At the r2SCAN+rVV10 level, Ca₅Te₄Se in Immm shows a 5s-projected electron count per Te site in the occupied bands of 1.8, an occupied Te 5s band center relative to the valence band maximum of -10.14 eV, a 5p-projected electron count per Te site in the occupied bands of 5.4, an occupied Te 5p band center relative to the valence band maximum of -1.68 eV, a 4p-projected electron count per Se site in the occupied bands of 5.4 and an occupied Se 4p band center relative to the valence band maximum of -2.01 eV.
At the DFT (r2SCAN) level, MgIr₃Al₂ in P4/mmm shows a 5d-projected electron count per Ir site in the occupied bands of 8.3, a mean energy of the filled iridium 5d states measured from the Fermi level of -2.96 eV, a 3p-projected electron count per Al site in the occupied bands of 2.2 and a mean energy of the filled aluminum 3p states measured from the Fermi level of -4.68 eV.
According to DFT (r2SCAN), Zn₄Ga₃ in Immm has a 3d-projected electron count per Zn site in the occupied bands of 10, a mean energy of the filled zinc 3d states measured from the Fermi level of -7.90 eV, a 4s-projected electron count per Ga site in the occupied bands of 1.4, a mean energy of the filled gallium 4s states measured from the Fermi level of -6.28 eV, a 4p-projected electron count per Ga site in the occupied bands of 2.7 and a mean energy of the filled gallium 4p states measured from the Fermi level of -4.36 eV.
At the r2SCAN+U level, MgFe₄(PO₄)₄ in P1̄ shows a 3d-projected electron count per Fe site in the occupied bands of 5.9, an occupied Fe 3d band center relative to the valence band maximum of -4.86 eV, a 3p-projected electron count per P site in the occupied bands of 1.0, an occupied P 3p band center relative to the valence band maximum of -6.14 eV, a 2p-projected electron count per O site in the occupied bands of 5.1 and an occupied O 2p band center relative to the valence band maximum of -4.00 eV.
At the DFT (r2SCAN) level, NdPtSn in P6̄2m shows a 5d-projected electron count per Nd site in the occupied bands of 2.2, a mean energy of the filled neodymium 5d states measured from the Fermi level of -2.85 eV, a 5d-projected electron count per Pt site in the occupied bands of 9.0, a mean energy of the filled platinum 5d states measured from the Fermi level of -3.67 eV, a 5s-projected electron count per Sn site in the occupied bands of 1.4 and a mean energy of the filled tin 5s states measured from the Fermi level of -7.96 eV.
At the DFT (r2SCAN) level, HfTaMo₆ in Amm2 shows a 5d-projected electron count per Hf site in the occupied bands of 3.1, a mean energy of the filled hafnium 5d states measured from the Fermi level of -2.10 eV, a 5d-projected electron count per Ta site in the occupied bands of 3.9, a mean energy of the filled tantalum 5d states measured from the Fermi level of -2.25 eV, a 4d-projected electron count per Mo site in the occupied bands of 5.2 and a mean energy of the filled molybdenum 4d states measured from the Fermi level of -2.32 eV.
At the r2SCAN+rVV10 level, Bi₇Sb in Cm shows a 5p-projected electron count per Sb site in the occupied bands of 3.3 and a mean energy of the filled antimony 5p states measured from the Fermi level of -2.69 eV.
At the DFT (r2SCAN) level, La₂Rh₃ in Cmce shows a 5d-projected electron count per La site in the occupied bands of 2.1, a mean energy of the filled lanthanum 5d states measured from the Fermi level of -2.36 eV, a 4f-projected electron count per La site in the occupied bands of 0.2, a mean energy of the filled lanthanum 4f states measured from the Fermi level of -1.77 eV, a 4d-projected electron count per Rh site in the occupied bands of 8.3 and a mean energy of the filled rhodium 4d states measured from the Fermi level of -2.24 eV.
According to r2SCAN+rVV10, Cs₃Y₃HfS₈ in R3̄m has a 5p-projected electron count per Cs site in the occupied bands of 6.0, an occupied Cs 5p band center relative to the valence band maximum of -7.91 eV, a 4d-projected electron count per Y site in the occupied bands of 1.7, a 5d-projected electron count per Hf site in the occupied bands of 2.5, a 3p-projected electron count per S site in the occupied bands of 4.9 and an occupied S 3p band center relative to the valence band maximum of -1.58 eV.
According to r2SCAN+U, NaCaFeF₆ in P321 has a 3d-projected electron count per Fe site in the occupied bands of 5.5, an occupied Fe 3d band center relative to the valence band maximum of -4.95 eV, a 2p-projected electron count per F site in the occupied bands of 5.7 and an occupied F 2p band center relative to the valence band maximum of -1.97 eV.
According to r2SCAN+rVV10, La₂NiAs in Cmcm has a 4s-projected electron count per As site in the occupied bands of 1.4, a mean energy of the filled arsenic 4s states measured from the Fermi level of -10.28 eV, a 4p-projected electron count per As site in the occupied bands of 3.7 and a mean energy of the filled arsenic 4p states measured from the Fermi level of -2.39 eV.
According to DFT (r2SCAN), AuAs in P4₂/mmc has a 5d-projected electron count per Au site in the occupied bands of 9.4, a mean energy of the filled gold 5d states measured from the Fermi level of -4.91 eV, a 4s-projected electron count per As site in the occupied bands of 1.8, a mean energy of the filled arsenic 4s states measured from the Fermi level of -11.40 eV, a 4p-projected electron count per As site in the occupied bands of 3.6 and a mean energy of the filled arsenic 4p states measured from the Fermi level of -3.67 eV.